single layer of SnS-type SnTe, at +2% strain along the armchair axis with the other axis held, in a form with the polar displacement turned along the zigzag axis, on the polar form's lattice by DFT (r2SCAN) (remark: not checked against measurements) => total energy with respect to the polar structure 61.59 meV per 4-atom cell
single layer of SnS-type GeSe, strain: +2% biaxial, structure: nonpolar, lattice: as in the polar phase by HSE06 on r2SCAN+rVV10 geometries (remark: not checked against measurements) => total energy with respect to the polar structure 611.06 meV per 4-atom cell
single layer of SnS-type SnS, at +2% strain along the zigzag axis with the other axis held, in a form with no polar shift, on the polar form's lattice by DFT (LDA) (remark: not checked against measurements; the polar form has no barrier to reversal) => total energy with respect to the polar structure 1.31 meV per 4-atom cell
single layer of SnS-type SnSe, at +4% strain along the armchair axis with the other axis held, in a form with the polar displacement turned along the zigzag axis, on the polar form's lattice by r2SCAN+rVV10 (remark: not checked against measurements) => total energy with respect to the polar structure 165.09 meV per 4-atom cell
single layer of SnS-type GeS, in a form with no polar shift, on the polar form's lattice by DFT (LDA) (remark: not checked against measurements) => total energy with respect to the polar structure 80.82 meV per 4-atom cell